DFT results

| Compound | Space group | System | Method | Remark | Result |
|---|---|---|---|---|---|
| Ge3N4 | - | (0001) film, thickness ≈ 8 Å | PBE0@PBE | - | EA 4.57 eV |
| TiSSe | P3m1, #156 | sheet, 1 monolayer | vdW-DF2 | - | calculated band gap 0.00 eV |
| ordered W0.5Mo0.5SeTe | P3m1, #156 | neutral Mo monovacancy, 24-atom supercell, elemental reference states | rev-vdW-DF2 | - | ΔEf 3.66 eV |
| B6P | R-3m, #166 | neutral B monovacancy (next to 5 B and 1 P), 28-atom supercell, P-rich conditions | PBEsol | - | ΔEf 4.62 eV |
| silver subfluoride (Ag2F) | - | (11-20) face, d_slab = 7.4 Å | LDA | - | work function 4.80 eV |
| AsPTe3 | - | sheet | r2SCAN | - | E_vac − E_VBM 4.63 eV |
| BeFeCoSi | F-43m | (110) surface, 9.4 Å film | PBEsol | doubtful | calculated band gap 0.00 eV |
| Sn2ZnNi | P-3m1, #164 | - | PBEsol | - | lowest zone-center optical phonon frequency (negative if imaginary) 120.1 cm⁻¹ |
| NbWSe4 | P-6m2 | neutral Se-on-W antisite, 24-atom cell | LDA | - | DOS near EF (about ±0.4 eV) 0.542 states/eV per atom |
| SiC | P3m1, #156 | B-for-C substitution (site 1 of 5), 1/20 substitution | r2SCAN | doubtful | ΔE_sub 2.41 eV |
| ordered SiAs0.5P0.5 | - | neutral As monovacancy (site 3 of 3) in a sheet, 36-atom supercell, elemental reference states | LDA | doubtful: it includes the strain energy of another functional's geometry | ΔEf 2.93 eV |
| NaCl-type CaTe | - | neutral Te monovacancy, 32-atom simulation cell | PBE | - | average outward relaxation of the first-neighbor shell around the defect -0.061 Å; displacement d_max of the most displaced host atom 0.061 Å |